Calculated properties

| formula | symmetry | system | lab value | theory | remark | result |
|---|---|---|---|---|---|---|
| (021) Co3NiAlSi3 surface | P1 | - | - | RPBE | - | C adsorption energy (RPBE) 1.89 eV |
| Mg2Zr5O12 | P1 | - | - | r²SCAN | - | average volume per atom 11.6 A^3/atom |
| (110) Er2Pt2O7 surface | Fd-3m | - | - | r²SCAN | 4f levels left out | valence band maximum below the vacuum level 4.46 eV |
| LiSrAs | P-6m2 | - | - | r²SCAN | - | magnetization M 0.00 μB per atom |
| LiAg24Ca7F48 | Cm | - | - | r²SCAN | - | magnetization M 0.01 μB per atom |
| KNaBa7Al12O24Te | R3m | - | - | DD-r2SCANH with spin-orbit coupling | - | calculated bandgap 2.43 eV |
| KMnW2O8 | C2/c | - | - | r²SCAN | - | OH adsorption free energy 1.17 eV; oxygen evolution overpotential η 0.85 V; reaction free energy of the OH* → O* step 2.08 eV; abs(ΔG_O* − ΔG_OH* − 1.6 eV) 0.48 eV |
| CuAl2Cr3S8 | R3m | - | - | r²SCAN | - | volumetric mass density 3.59 g cm⁻³; ΔE vs. competing phases -4 meV/atom; E_coh 4.33 eV atom⁻¹ |
| Ca4Ir3 | I-43d | - | - | r²SCAN | - | E_form 0.03 eV atom⁻¹ |
| Ti7Si3N9 | P3m1 | - | - | r²SCAN | - | E_form -1.59 eV atom⁻¹ |
| Sc6Os6Ga16Sn | Fm-3m | - | - | r²SCAN | - | shear modulus of elasticity 71 GPa; Young's modulus 178 GPa |
| Al7Ge13Si4Te8 | P3m1 | - | - | optB86b-vdW | - | E_form -0.15 eV atom⁻¹ |
| Ca3NiP2 | Pnma | - | - | r2SCAN+rVV10 | - | E_form -1.08 eV atom⁻¹ |
| Bi2CoIrSe2 | P2_1 | - | - | r2SCAN+rVV10 | the magnetic order is undecided | magnetization M 0.02 μB per atom |
| Mg3Co8InB8 | P-1 | - | - | r²SCAN | - | volumetric mass density 6.06 g cm⁻³; ΔE vs. competing phases 79 meV/atom; E_coh 4.92 eV atom⁻¹; total density of states (TDOS) at EF 0.28 per eV per atom |
| Fe3Co8Si5 | Pm-3m | - | - | r²SCAN | - | average volume per atom 10.8 A^3/atom |
| Ga4SnO7 | Pmn2_1 | - | - | r²SCAN | - | average volume per atom 14.6 A^3/atom |
| Si5C5H2 | P-3m1 | - | - | HSE06 | - | calculated lowest direct bandgap 4.11 eV |
| HfIn | Cmcm | - | - | r²SCAN | - | calculated bandgap 0.00 eV |
| (310) ScZr3O surface | Pm-3m | - | - | r²SCAN | - | surface energy σ 1.75 J m⁻² |
| (001) ZrWSi surface | P4/nmm | - | - | r²SCAN | - | surface energy σ 2.01 J m⁻² |
| BaScTi5O3N5 | I4/mmm | - | - | r²SCAN | - | E_form -2.46 eV atom⁻¹ |
| NaLi5MgTe4 | R3m | - | - | r²SCAN | or more | highest hole effective mass in any crystal direction 50 m_e |
| 4H-tin disulfide | - | - | SnS2 (P-3m1): bulk modulus = 27.9 GPa | r2SCAN+rVV10 | - | bulk modulus B0 36 GPa |
| Na2Zn11S12 | P4_2/nmc | - | - | r2SCAN+rVV10 | - | calculated bandgap 2.48 eV |
| HfNi4P4 | P4/mmm | - | - | r²SCAN | - | bulk modulus B0 161 GPa |
| KSc6Hf2N9 | P-3m1 | - | - | r²SCAN | - | magnetization M 0.00 μB per atom |
| vanadium pentoxide (V2O5) | Pnma | - | - | r2SCAN+D4 | - | magnetization M 0.00 μB per atom |
| ZrW2O6 | P21/c | (11-1) surface | - | r²SCAN | - | molecular CH4 adsorption energy (DFT, r2SCAN) -0.55 eV |
| Ca2TeSe | P6_3/mmc | - | - | r2SCAN+rVV10 | - | average volume per atom 28.9 A^3/atom |
| (001) Nb3Ge5As surface | C2 | - | - | r2SCAN+rVV10 | - | surface energy σ 1.75 J m⁻² |
| (231) TaNb11Si11B surface | Imm2 | - | - | r²SCAN | - | surface energy σ 1.52 J m⁻² |